Calculated properties

## InSiGe2C3N [Pm]
r²SCAN+D3(BJ)-ATM results
remark: without LO-TO splitting
maximum zone-center phonon frequency (no LO-TO splitting): 805 1/cm

## tetragonal CHN
LDA results
remark: doubtful: it relaxed to a cell whose proportions differ from the given one's by over 8%; without LO-TO splitting
maximum zone-center phonon frequency (no LO-TO splitting): 2852 1/cm

## intermetallic Y2CoCu [P4/mmm]
SevenNet-l3i5 (machine-learned potential) results
remark: not the ground state; without LO-TO splitting
maximum zone-center phonon frequency (no LO-TO splitting): 171 1/cm

## intermetallic Cu3In2Sn3 [R-3m]
MACE-MPA-0 (machine-learned potential) results
remark: without LO-TO splitting
maximum zone-center phonon frequency (no LO-TO splitting): 206 1/cm